Calculations on KLaRu₂O₆ [Amm2] (+3.6% biaxial strain in the (001) plane) with DFT (PBEsol) (remark: without LO-TO splitting) yield a highest optical phonon frequency at Γ of 662 cm-1.
Calculations on WCoGe [P-62m] with DFT-LDA yield a net magnetization of 0.18 μB/atom.
With optB88-vdW, we obtain for Ge₃Sn [P2₁/m] (+1.6% biaxial strain in the (001) plane) a density of electronic states g(E) within roughly 0.2 eV on either side of the Fermi level of 0.136 states/eV per atom.
With DFT (PBEsol), we obtain for MnFeCoNi [Pmm2] (-0.8% biaxial strain in the (001) plane) a longest Co–neighbour distance in the first coordination sphere of 2.490 Å and an out-of-plane strain normal to (001) of 0.477 %.
Calculations on Ge₂SnN₄ [R3m] with PET-OMat-S (machine-learned potential) yield a C44 of 110.9 GPa, a Voigt-Reuss-Hill Poisson ratio ν_VRH of 0.230, an estimated Vickers hardness (empirical correlation) of 18.42 GPa, a longitudinal wave speed c_L in a polycrystal of 7.233 km s⁻¹, a v_t (polycrystal) of 4.281 km s⁻¹ and an elastic Debye temperature θ_D of 627.2 K.
Calculations on Hf₃WO₈ [P-4m2] with DFT (PBEsol) yield a D_calc of 11.11 g/cm3, an a of 3.558 Å and a lattice parameter c of 10.00 Å.
Calculations on AsSbSeTe₂ [R3m] with PBE+D3(BJ) yield a D_calc of 6.415 g/cm3, a mean nearest-neighbour (NN) spacing of 2.886 Å, an a of 4.069 Å, a lattice parameter c of 28.75 Å and a mean distance d_avg of the 6 nearest atoms from the As site of 2.840 Å.
With rVV10, we obtain for TiTaC2 [R3m] (remark: doubtful: it includes the strain energy of another functional's geometry) a ΔH_f of -0.22 eV/atom.